Simulation summary

According to r²SCAN, SrCdBiH in R-3m has a net magnetization of 0.00 μB per atom.